Task: estimate the PBEsol (partly with r2SCAN force constants) + T-matrix and Boltzmann transport result for substitutional Ni on the C site in 4H-SiC (4H, C k site, +2 charge state, off-center Ni, resembling a vacancy–interstitial pair, free-carrier scattering neglected, defect concentration 1×10²⁰ cm⁻³) (remark: the same calculation in r2SCAN missed its lab check on dopants that give free carriers; the defect's scattering is probably a little low; from a small supercell, whose images affect the defect strongly).
Answer: mean phonon scattering rate at 2 THz due solely to defect-induced IFC changes 0.93 ns⁻¹, mean phonon scattering rate at 3 THz due solely to defect-induced IFC changes 9.7 ns⁻¹, mean phonon scattering rate at 4 THz due solely to defect-induced IFC changes 150 ns⁻¹, mean phonon scattering rate at 6 THz due solely to defect-induced IFC changes 100 ns⁻¹, mean phonon scattering rate at 8 THz due solely to defect-induced IFC changes 130 ns⁻¹ and mean phonon scattering rate at 12 THz due solely to defect-induced IFC changes 140 ns⁻¹